We ran LAK on In4NP2Sb (P-4m2) (remark: doubtful) and found that its density of states within about 0.2 eV of the Fermi level is 0.017 states/eV per atom.
We ran LAK on MoCrAl (I4mm) and found that its density of states within about 0.2 eV of the Fermi level is 0.761 states/eV per atom and its mean Fermi velocity is 3.340 10⁵ m/s.
When CSi3 (P21/m) is calculated with DFT-LDA, the density of states within about 0.2 eV of the Fermi level is 0.167 states/eV per atom.
We ran DFT (PBE) on VNbO4 (Cmmm) and found that its density of states within about 0.2 eV of the Fermi level is 0.576 states/eV per atom, its spin polarisation near the Fermi level is 84.51 % and its largest spin moment on one atom is 1.301 μB.
We ran r2SCAN meta-GGA on cubic perovskite BaNbO3 (Pm-3m) (uniaxial [110] strain of +0.75%) and found that its density of states within about 0.2 eV of the Fermi level is 0.252 states/eV per atom, its energy relative to the unstrained cell is 0.572 meV/atom and its uniaxial stress, positive in tension is 1.746 GPa.
When Ta5NbN3 (Cm) is calculated with DFT-LDA, the density of states within about 0.2 eV of the Fermi level is 0.352 states/eV per atom.
We ran rSCAN on AgB3P3 (Pm) and found that its density of states within about 0.2 eV of the Fermi level is 0.170 states/eV per atom.
We ran LAK on TiCrCSi (R3m) and found that its density of states within about 0.2 eV of the Fermi level is 0.885 states/eV per atom and its mean Fermi velocity is 2.472 10⁵ m/s.